| Compound | Symmetry | System | Method | Remark | Formation enthalpy [eV] |
|---|---|---|---|---|---|
| barium copper gold oxide (Ba2CuAuO4) | P4/mmm | neutral Cu self-interstitial (Cu(i)), 32-atom cell, μi = μi(pure element) | DFT (PBEsol) | doubtful | 0.06 |
| NiAuAgIn2 | P3m1 | neutral Ag-on-In antisite (next to 3 Ag, 3 Au, 3 In and 2 Ni), 30-atom cell, from the pure elements | HSE06 hybrid DFT | doubtful: it includes the strain energy of another functional's geometry | 0.54 |
| intermetallic Co5Pd3 | I4/mmm | neutral Co on the Pd site (Co(Pd)) (next to 10 Co and 2 Pd), 32-atom simulation cell, Pd-rich chemical potentials | PET-OMat-S (machine-learned potential) | - | -0.15 |
| Ta2CN | P-3m1 | neutral C vacancy, 32-atom cell, from the pure elements | DFT (PBEsol) | - | 1.66 |